Simulation summary

gas-phase reaction Al(CH2CHCH2)(N(CH3)2)2 → Al(CH2CHCH2)(N(CH3)2) + N(CH3)2 by CCSD(T)//PBE0-D3(BJ) (remark: not checked against measurements) => reaction enthalpy at 298 K 394.0 kJ mol⁻¹
the gas-phase reaction ScMe3 + NH3 → ScMe2(NH2) + CH4 by ωB97M-V//PBE0-D3(BJ) (remark: not checked against measurements) => reaction enthalpy at 298 K -126.7 kJ mol⁻¹, reaction Gibbs energy, ΔrG, at T = 298 K and p = 1 bar -118 kJ mol⁻¹, reaction Gibbs energy, ΔrG, at T = 500 K and p = 1 bar -113 kJ mol⁻¹, reaction Gibbs energy, ΔrG, at T = 700 K and p = 1 bar -108 kJ mol⁻¹
gas-phase ligand exchange Rh(C2H4)2Cp + Al(CH3)3 → Rh(C2H4)2(CH3) + Al(CH3)2Cp by r2SCAN-D4//ωB97X-D3(BJ) (remark: not checked against measurements) => enthalpy of reaction at 298 K 118.1 kJ mol⁻¹
the gas-phase silylation NbF5 + Si2H6 → Nb(SiH3)F4 + SiH3F by PW6B95-D3(BJ)//ωB97X-D3(BJ) (remark: not checked against measurements) => enthalpy of reaction at 298 K 28.3 kJ mol⁻¹
the gas-phase reaction Al(CH3CH(CH3)O)(CH3)2 → Al(CH3)2 + CH3CH(CH3)O by RPBE//PBE0-D3(BJ) (remark: not checked against measurements) => reaction enthalpy at 298 K 424.6 kJ mol⁻¹
gas-phase reaction HfCp2Cl2 + B(OH)(OSiH3)2 → Hf(OB(OSiH3)2)CpCl2 + CpH, second reactant: a molecular model of boron's hydroxyl; surface modeled: silica by ωB97M-V//ωB97X-D3(BJ) (remark: not checked against measurements) => enthalpy of reaction at 298 K -1.7 kJ mol⁻¹, Gibbs free energy of the products relative to the reactants at 100 °C and 1 bar -8.7 kJ mol⁻¹, Gibbs free energy of the products relative to the reactants at 200 °C and 1 bar -9.3 kJ mol⁻¹, Gibbs free energy of the products relative to the reactants at 300 °C and 1 bar -9.7 kJ mol⁻¹, Gibbs free energy of the products relative to the reactants at 400 °C and 1 bar -9.8 kJ mol⁻¹
gas-phase reaction Ta(CH3O)5 → TaH(CH3O)4 + HCHO by r2SCAN-D4//PBE0-D3(BJ) (remark: not checked against measurements) => reaction enthalpy at 298 K 223.5 kJ mol⁻¹
gas-phase reaction SiH3(NsBu2) + NH3 → SiH3(NH2) + HNsBu2 by ωB97M(2)//PBE0-D3(BJ) (remark: not checked against measurements) => reaction enthalpy at 298 K -4.7 kJ mol⁻¹
the gas-phase insertion BCl3 + SiH2 → BCl2SiH2Cl by PW6B95-D3(BJ)//ωB97X-D3(BJ) => enthalpy of reaction at 298 K -229.3 kJ mol⁻¹
gas-phase reaction HfCpCl3 + Si(OCH3)(OSiH3)3 → Hf(OSi(OSiH3)3)Cl3 + cyclo[CH(CH3)CHCHCHCH], second reactant: a molecular model of a methoxy group; surface modeled: silica by r2SCAN-D4//ωB97X-D3(BJ) (remark: not checked against measurements) => enthalpy of reaction at 298 K -49.6 kJ mol⁻¹
the gas-phase reaction MoOF4 + B(OH)(OSiH3)2 → MoO(OB(OSiH3)2)F3 + HF, second reactant: a molecular model of boron's hydroxyl; surface modeled: silica by PBE0-D3(BJ)//ωB97X-D3(BJ) (remark: not checked against measurements; the new group bends back onto the metal, which a surface may not allow) => enthalpy of reaction at 298 K 7.3 kJ mol⁻¹
gas-phase reaction CH2CHCHCHCCH → CH2CHCCCCH + H2 by r2SCAN-D4//PBE0-D3(BJ) (remark: not checked against measurements) => reaction enthalpy at 298 K 171.0 kJ mol⁻¹